First-principles data

r2SCAN predicts that CsRb2GaO3 [C2/m] has an electron effective mass at 2° from [101] of 0.37 mₑ, an electron effective mass along the b axis of 0.38 mₑ and an electron effective mass at 3° from [101̄] of 0.43 mₑ.

r2SCAN gives SrZnO₂ [I4̄2d] a me* (∥ ab) of 0.38 mₑ and an effective mass of electrons along the crystallographic c axis of 0.33 mₑ.

r2SCAN predicts that Ca₃GeSi₂O₉ [P1̄] has an electron effective mass at 25° from [11̄1̄] of 0.51 mₑ and a conduction-band effective mass normal to that direction of 0.53 mₑ.

r2SCAN gives Sr2IO5 [C2] an electron effective mass along the b axis of 1.9 mₑ, an electron effective mass at 10° from [101̄] of 2.3 mₑ and an electron effective mass at 19° from [101] of 6.2 mₑ.

r²SCAN+rVV10 predicts that K₃ErTm₂Se₆ [C2/m] has an electron effective mass along the b axis of 0.44 mₑ, an electron m* (∥ a) of 0.44 mₑ and an out-of-plane (⊥ ab) electron effective mass m* of 0.70 mₑ.

r2SCAN gives Cs3TlMo2O8 [P-3m1] a me* (∥ ab) of 2.9 mₑ and an effective mass of electrons along the crystallographic c axis of 6.8 mₑ.

r2SCAN gives GdAu₂(SO₄)₄ [C2/m] an electron effective mass along the b axis of 3.0 mₑ and a me* at 3° from c of 9.1 mₑ.

r2SCAN predicts that ordered NbIrSn₀.₅Ge₀.₅ [Pm] has an electron effective mass along [101] of 0.26 mₑ, an electron effective mass along [101̄] of 0.31 mₑ and an electron effective mass along the b axis of 0.31 mₑ.

r²SCAN+rVV10 predicts that ordered K₀.₅Na₀.₅TlCl₂ [P2/m] has an electron effective mass along the b axis of 0.59 mₑ, an electron effective mass m* along a direction tilted 20° from the reciprocal axis a* of 0.61 mₑ and a me* at 20° from c of 1.2 mₑ.

r²SCAN+rVV10 predicts that CsSrAsSe₄ [P2₁/m] has an electron effective mass along the b axis of 0.41 mₑ, an electron effective mass at 2° from c* of 0.88 mₑ and an electron mass 2° off the a-axis of 1.2 mₑ.

r2SCAN gives SrGaOsO₅ [C2/c] an effective mass of electrons along the crystallographic c axis of 0.64 mₑ, an effective mass of electrons normal to the (100) plane of 9.1 mₑ and an electron effective mass along the b axis of 12 mₑ.

r²SCAN+rVV10 gives C₁₆H₁₄CuO₆ [P2₁/c] an electron effective mass along the b axis of 22 mₑ.

r²SCAN+U predicts that CsNiIrF₆ [Imma] has an electron effective mass along the b axis of 0.97 mₑ.

r²SCAN+U predicts that Nb₄VO₁₂ [P1] has an effective mass of electrons along the crystallographic c axis of 2.7 mₑ, an electron effective mass perpendicular to the ac plane of 5.8 mₑ and an electron mass 2° off the a-axis of 14 mₑ.

r²SCAN+rVV10 gives UAs₂O₆ [C2/m] an electron effective mass along the b axis of 6.1 mₑ.

r2SCAN predicts that Li₂YNpS₄ [P2/m] has an electron effective mass along the b axis of 0.51 mₑ, a me* at 19° from c of 0.56 mₑ and an electron effective mass m* along a direction tilted 19° from the reciprocal axis a* of 0.64 mₑ.

r2SCAN gives CuScSeS [C2/m] a me* at 10° from c of 0.63 mₑ, an electron effective mass along the b axis of 1.1 mₑ and an electron effective mass m* along a direction tilted 10° from the reciprocal axis a* of 2.9 mₑ.

r²SCAN+rVV10 gives SbSe₂ [Cm] an effective mass of electrons normal to the (100) plane of 0.17 mₑ, an electron effective mass along the b axis of 0.20 mₑ and an effective mass of electrons along the crystallographic c axis of 0.32 mₑ.

r2SCAN gives Na2La(CO3)(PO4) [P21/m] an electron effective mass along the b axis of 2.2 mₑ, an effective mass of electrons normal to the (100) plane of 3.9 mₑ and an effective mass of electrons along the crystallographic c axis of 8.8 mₑ.

r²SCAN+rVV10 predicts that Fr₄NaCl₅ [R3̄m] has a me* (∥ ab) of 0.35 mₑ and an effective mass of electrons along the crystallographic c axis of 0.41 mₑ.

r²SCAN+U gives Mg₂NiNb₂O₈ [C2/c] an electron effective mass at 7° from c* of 3.3 mₑ, an electron mass 7° off the a-axis of 6.4 mₑ and an electron effective mass along the b axis of 6.9 mₑ.

r²SCAN+rVV10 gives TlMgAlCl₆ [P312] a me* (∥ ab) of 1.6 mₑ and an effective mass of electrons along the crystallographic c axis of 0.87 mₑ.

r²SCAN+U gives MnSe₂O₅ [Pbcn] an effective mass of electrons along the crystallographic c axis of 0.94 mₑ, an electron effective mass along the b axis of 1.4 mₑ and an electron m* (∥ a) of 2.3 mₑ.

r²SCAN+U gives Mg₂Mn₃O₇ [P1̄] an electron effective mass at 12° from [111̄] of 1.0 mₑ, an electron effective mass m* along a direction tilted 25° from the reciprocal axis a* of 1.7 mₑ and an electron effective mass at 10° from [011] of 1.9 mₑ.